Computed values

At the RPBE level, a (10-10)-oriented surface of 2H-SiC (P63mc) (5.3 Å film, hydrogen-capped) shows a conduction band minimum below the vacuum level of 1.55 eV.
According to PET-OMAD-S (machine-learned potential), the neutral V_{S} defect (next to 2 Nb and 1 Re) in a sheet of ReMoNbS6 (27-atom cell, from the pure elements) has a ΔEf of 2.32 eV.